First-principles data

rhombohedral Na3TlF6 (R3), gap: own, wavelength: 589, thickness: 500 by r2SCAN with independent particles and r2SCAN's gap, where absorption reaches 1 per μm -> threshold energy hν for an absorption coefficient of 1 per micron 4.59 eV
monoclinic sodium antimony disulfide by r2SCAN+rVV10 with independent particles and HSE06's gap, at long wavelengths -> long-wavelength birefringence in the independent-particle approximation 0.404, static refractive index in the independent-particle approximation 2.79
rhombohedral KAuZn2 (R-3m) by GGA-PBEsol -> resistivity of a square wire of width 8 nm at 300 K 19.2 μΩ-cm
tetragonal Tl2CdSiSe4 (I-42m) by r2SCAN+rVV10 -> formation energy per atom -0.6 eV/atom
orthorhombic K4HfTe3Br2 (Cmcm) by HSE06 -> electronic band gap at the HSE06 level 1.10 eV
monoclinic Lu3C4I2 (C2/m) by r2SCAN+rVV10 -> transparency bandwidth above the lowest plasmon energy 0.38 eV, photon-energy span of the hyperbolic band 1.08 eV, CIELAB chroma C*ab 63, lightness L* 77, a* (redness/greenness) 4, b* value 63
rhombohedral LuCu3(BO3)2 (R-3), compare: mixture by RPBE -> GGA-RPBE atomic volume 11.83 Å^3/atom, RPBE formation energy -1.665 eV/atom
tetragonal MgGa2Te4 (P-42m), temperature: 300, carriers: electrons, doping: 19 by AMSET in r2SCAN with spin-orbit coupling -> AMSET-predicted Seebeck coefficient α at 300 K for 10¹⁹ cm⁻³ electron doping -169 μV K⁻¹